Compound  Symmetry  measured  Functional  Formation energy [eV/atom]
cubic Laves phase Al2La  -  formation enthalpy = -36 kcal/mol, or -0.52 eV/atom (298 K)  HSE06+D3  -0.60
CuHgSe2O6  P21/c, no. 14  -  r2SCAN+rVV10, corrected for spin-orbit coupling  -0.78
NiLa3  Pnma, no. 62  formation enthalpy = -52.1 kJ/mol, or -0.135 eV/atom  HSEsol  -0.18
Heusler GaMnRu2  Fm-3m, no. 225  -  HSEsol  -0.34
PdErSb  F-43m, no. 216  -  BLYP  -1.08
BaB6  Pm-3m, no. 221  formation enthalpy = -79.6 kcal/mol (298 K)  r2SCAN+rVV10  -0.52
In4Se3  Pnnm  -  BEEF-vdW  -0.45
rock-salt LaN  Fm-3m, no. 225  formation enthalpy = -71 kcal/mol (298 K)  optB86b-vdW  -1.48
cubic AlAs  -  formation enthalpy = -116.3 kJ/mol (cubic, 298 K)  BEEF-vdW, with its ensemble's spread  -0.49
tetragonal ADA (NH6AsO4)  -  formation enthalpy = -1059.8 kJ/mol (single crystal, 298.15 K)  HSE06+D3  -0.94
W5Si3-type Cr5Si3  -  formation enthalpy = -50.5 kcal/mol, or -0.274 eV/atom (298 K)  HSE06+D3  -0.12
Pr2Te4O11  C2/c, no. 15  -  r2SCAN+rVV10, corrected for spin-orbit coupling  -1.99